{"compound": "otherwise H-terminated Si(001)-(2×1) with rebonded SB steps", "system": "reaction H2S(g) → SH* + H* (dissociative adsorption) at two neighbouring rebonded atoms at a step's foot (bare Si and bare Si), lateral cell area of 4.73 nm²", "method": "r2SCAN+rVV10", "zero-point correction to the adsorption energy before reaction [eV]": 0.08, "zero-point correction to the reaction energy (from the separated reactants to the product) [eV]": 0.07}